First-principles data

| crystal | symmetry | theory | mobility with 10¹⁹ holes per cm³ at 600 K by AMSET [cm²/(V s)] |
|---|---|---|---|
| SnP₂Se₃S₃ | R3, rhombohedral | AMSET without the carriers' screening of phonons (r²SCAN's bands fitted to HSE06's, with spin-orbit coupling) | 6 |
| Cu₂BeGeTe₄ | I-4, tetragonal | AMSET without the carriers' screening of phonons (r²SCAN's bands fitted to HSE06's, with spin-orbit coupling) | 148 |